DFT results

With PBEsol on r2SCAN+rVV10 geometries, we obtain for a free-standing (011) film of 5 cation layers cut from polar orthorhombic (Pmn21) HfO2 (indexed on a 3.4 × 5.1 × 3.8 Å cell, in-plane lattice relaxed, with areas as cut, bare, faces named by its polarization as cut) (remark: not checked against measurements; the film left that phase as it relaxed, and what it became depends on the search) a slab energy in excess of the bulk crystal divided by the total area of both surfaces of 0.724 J/m2, an energy above the bulk monoclinic (P21/c) polymorph of 311.4 meV per cation and a vacuum level difference between the polar faces (positive minus negative) of 0.00 eV. Calculations on a free-standing ZrO2 slab (parent phase: polar orthorhombic Pca21, orientation: (111), cation layers: 5) (polar axis along c, under +1.5% biaxial strain, clean surfaces) with r2SCAN on r2SCAN+rVV10 geometries (remark: not checked against measurements; includes the effect of the field from its faces' net charge) yield a (E_slab − N·E_bulk)/(2A), with E_bulk at the same strain as the slab of 1.383 J/m2 and an energy with respect to strain-free monoclinic bulk (P21/c) of 467.6 meV per cation.